First-principles data

compound	symmetry	theory	result
BaH4I2O10·2H2O	C2/c	r²SCAN	electron density of states mass 0.74 m_e; effective density of conduction states at 300 K 1.6e+19 per cm³; distance to the next conduction band 0.70 eV; hole mass 22 m_e; hole density of states mass 17 m_e; effective density of valence states at 300 K 1.8e+21 per cm³
LiTaOsSi	F-43m, cubic	r²SCAN	electron density of states mass 0.70 m_e; effective density of conduction states at 300 K 1.5e+19 per cm³; distance to the next conduction band 1.76 eV; hole mass 0.53 m_e; hole density of states mass 2.1 m_e; effective density of valence states at 300 K 7.9e+19 per cm³
Ag<sub>3</sub>NbSe<sub>4</sub>	P-43m, cubic	r2SCAN+rVV10	electron density of states mass 2.8 m_e; effective density of conduction states at 300 K 1.1e+20 per cm³; distance to the next conduction band 0.29 eV; hole mass 0.74 m_e; hole density of states mass 1.9 m_e; effective density of valence states at 300 K 6.5e+19 per cm³
Fr<sub>2</sub>CdS<sub>2</sub>	Ibam, orthorhombic	r2SCAN+rVV10	electron density of states mass 0.25 m_e; effective density of conduction states at 300 K 3.1e+18 per cm³; distance to the next conduction band 1.72 eV; hole mass 3.6 m_e; hole density of states mass 6.7 m_e; effective density of valence states at 300 K 4.3e+20 per cm³
C<sub>9</sub>H<sub>10</sub>N<sub>2</sub>	P2<sub>1</sub>, monoclinic	r2SCAN+rVV10	electron density of states mass 1.5 m_e; effective density of conduction states at 300 K 4.5e+19 per cm³; distance to the next conduction band 0.60 eV; hole mass 3.8 m_e; hole density of states mass 4.8 m_e; effective density of valence states at 300 K 2.7e+20 per cm³
Rb<sub>2</sub>ScSi<sub>4</sub>O<sub>10</sub>F	I4/m, tetragonal	r²SCAN	electron density of states mass 0.51 m_e; effective density of conduction states at 300 K 9.2e+18 per cm³; distance to the next conduction band 0.26 eV; hole mass 4.2 m_e; hole density of states mass 5.5 m_e; effective density of valence states at 300 K 3.2e+20 per cm³
Na<sub>2</sub>Pr<sub>4</sub>O<sub>2</sub>Cl<sub>9</sub>	P2<sub>1</sub>/m, monoclinic	r²SCAN	electron density of states mass 7.1 m_e; effective density of conduction states at 300 K 4.7e+20 per cm³; distance to the next conduction band of its spin 0.00 eV; distance to the conduction bottom of the other spin 0.01 eV; hole mass 7.2 m_e; hole density of states mass 5.4 m_e
Tl<sub>2</sub>Zr(BO<sub>3</sub>)<sub>2</sub>	R-3m, rhombohedral	r2SCAN+rVV10	electron density of states mass 4.8 m_e; effective density of conduction states at 300 K 2.7e+20 per cm³; distance to the next conduction band 0.54 eV; hole mass 2.1 m_e; hole density of states mass 4.3 m_e; effective density of valence states at 300 K 2.2e+20 per cm³
Fr<sub>2</sub>AmBr<sub>4</sub>	I4/mmm, tetragonal	r2SCAN+rVV10	electron density of states mass 0.20 m_e; effective density of conduction states at 300 K 2.3e+18 per cm³; distance to the next conduction band of its spin 0.13 eV; distance to the conduction bottom of the other spin 0.11 eV; hole mass 3.3 m_e; hole density of states mass 4.1 m_e
orthorhombic C3H5CdNO2S	No. 19	r2SCAN+rVV10	electron density of states mass 1.6 m_e; effective density of conduction states at 300 K 5e+19 per cm³; distance to the next conduction band 0.22 eV; hole mass 1.3 m_e; hole density of states mass 2.4 m_e; effective density of valence states at 300 K 9.6e+19 per cm³
ThSiO4	I41/amd	r²SCAN	electron density of states mass 4.6 m_e; effective density of conduction states at 300 K 2.5e+20 per cm³; distance to the next conduction band 0.10 eV; hole mass 1.5 m_e; hole density of states mass 6.6 m_e; effective density of valence states at 300 K 4.3e+20 per cm³
SrZnOSe	Cmc2<sub>1</sub>, orthorhombic	r²SCAN	electron density of states mass 0.25 m_e; effective density of conduction states at 300 K 3.2e+18 per cm³; distance to the next conduction band 1.55 eV; hole mass 0.69 m_e; hole density of states mass 0.99 m_e; effective density of valence states at 300 K 2.5e+19 per cm³
Sr<sub>2</sub>YBiO<sub>6</sub>	R-3, rhombohedral	r²SCAN	electron density of states mass 1.4 m_e; effective density of conduction states at 300 K 4e+19 per cm³; distance to the next conduction band 3.07 eV; hole mass 2.7 m_e; hole density of states mass 8.1 m_e; effective density of valence states at 300 K 5.7e+20 per cm³
Li<sub>4</sub>CrAsO<sub>6</sub>	C2, monoclinic	r2SCAN+U	electron density of states mass 1.2 m_e; effective density of conduction states at 300 K 3.3e+19 per cm³; distance to the next conduction band of its spin 0.46 eV; hole mass 7.9 m_e; hole density of states mass 11 m_e; effective density of valence states at 300 K 8.5e+20 per cm³
CaBiGaB<sub>2</sub>O<sub>7</sub>	Cmm2, orthorhombic	r²SCAN	electron density of states mass 0.97 m_e; effective density of conduction states at 300 K 2.4e+19 per cm³; distance to the next conduction band 0.76 eV; hole mass 3.9 m_e; hole density of states mass 4.1 m_e; effective density of valence states at 300 K 2.1e+20 per cm³
KNa<sub>2</sub>Mg<sub>2</sub>H<sub>7</sub>	I4/mmm, tetragonal	r2SCAN+rVV10	electron density of states mass 1.2 m_e; effective density of conduction states at 300 K 3.4e+19 per cm³; distance to the next conduction band 0.47 eV; hole mass 1.2 m_e; hole density of states mass 3.7 m_e; effective density of valence states at 300 K 1.8e+20 per cm³
BaCoO2Br	Cmcm	r2SCAN+U	electron density of states mass 4.9 m_e; effective density of conduction states at 300 K 2.7e+20 per cm³; distance to the next conduction band of its spin 0.49 eV; hole mass 6.8 m_e; hole density of states mass 11 m_e; effective density of valence states at 300 K 8.7e+20 per cm³
La2GeWO8	I-4	r²SCAN	electron density of states mass 5.1 m_e; effective density of conduction states at 300 K 2.9e+20 per cm³; distance to the next conduction band 0.57 eV; hole mass 5.3 m_e; hole density of states mass 14 m_e; effective density of valence states at 300 K 1.3e+21 per cm³
Mg2SbH	P21/m	r²SCAN	electron density of states mass 1.2 m_e; effective density of conduction states at 300 K 3.4e+19 per cm³; distance to the next conduction band 0.00 eV; hole mass 0.37 m_e; hole density of states mass 0.97 m_e; effective density of valence states at 300 K 2.4e+19 per cm³
Ca<sub>2</sub>LaGeS<sub>4</sub>Cl<sub>3</sub>	Cmc2<sub>1</sub>, orthorhombic	r²SCAN	electron density of states mass 1.3 m_e; effective density of conduction states at 300 K 3.8e+19 per cm³; distance to the next conduction band 0.34 eV; hole mass 4.1 m_e; hole density of states mass 6.4 m_e; effective density of valence states at 300 K 4e+20 per cm³
LaScS<sub>3</sub>	Pnma, orthorhombic	r²SCAN	electron density of states mass 0.54 m_e; effective density of conduction states at 300 K 1e+19 per cm³; distance to the next conduction band 0.42 eV; hole mass 0.58 m_e; hole density of states mass 0.64 m_e; effective density of valence states at 300 K 1.3e+19 per cm³
RbAgBeBr<sub>4</sub>	P2<sub>1</sub>/m, monoclinic	r2SCAN+rVV10	electron density of states mass 0.37 m_e; effective density of conduction states at 300 K 5.7e+18 per cm³; distance to the next conduction band 0.51 eV; hole mass 2.3 m_e; hole density of states mass 6.0 m_e; effective density of valence states at 300 K 3.7e+20 per cm³
CuNi<sub>2</sub>(PO<sub>4</sub>)<sub>2</sub>	P-1, triclinic	r2SCAN+U	electron density of states mass 12 m_e; effective density of conduction states at 300 K 9.9e+20 per cm³; distance to the next conduction band of its spin 1.55 eV; hole mass 11 m_e; hole density of states mass 9.1 m_e; effective density of valence states at 300 K 6.9e+20 per cm³
Zr<sub>2</sub>NiPtSn<sub>2</sub>	Pm, monoclinic	r²SCAN	electron density of states mass 0.79 m_e; effective density of conduction states at 300 K 1.8e+19 per cm³; distance to the next conduction band 0.27 eV; hole mass 1.2 m_e; hole density of states mass 2.0 m_e; effective density of valence states at 300 K 7.2e+19 per cm³